DFT results

At the DFT-LDA level, MgWF6 [Fm-3m] shows a VRH shear modulus G of 32.76 GPa, a modulus of elasticity (Hill average) of 88.49 GPa, a single-crystal elastic constant C11 of 256.8 GPa, a single-crystal elastic constant C12 of 19.56 GPa, a single-crystal elastic constant C44 of 8.24 GPa and a Poisson's ratio (Hill) of 0.350. At the PET-MAD-S 1.6 (machine-learned potential) level, trigonal TiSiC2 [P3m1, trigonal] shows a VRH shear modulus G of 96.81 GPa, a modulus of elasticity (Hill average) of 247.8 GPa, a single-crystal elastic constant C11 of 353.6 GPa, a single-crystal elastic constant C12 of 127.6 GPa, a single-crystal elastic constant C13 of 127.2 GPa and a single-crystal elastic constant C33 of 243.1 GPa. At the PET-MAD-S 1.6 (machine-learned potential) level, monoclinic MgHg2TeSSe [P2_1, monoclinic] shows a VRH shear modulus G of 14.65 GPa, a modulus of elasticity (Hill average) of 39.71 GPa, a Poisson's ratio (Hill) of 0.355, a speed of sound (longitudinal, polycrystalline) of 3.220 km/s, a transverse elastic wave velocity in the polycrystal of 1.526 km/s and an elastic Debye temperature θD of 165.9 K. At the MACE-MPA-0 (machine-learned potential) level, cubic HfNiZn2 [F-43m, cubic] shows a VRH shear modulus G of 38.87 GPa, a modulus of elasticity (Hill average) of 106.0 GPa, a single-crystal elastic constant C11 of 155.1 GPa, a single-crystal elastic constant C12 of 116.6 GPa, a single-crystal elastic constant C44 of 61.92 GPa and a Poisson's ratio (Hill) of 0.363.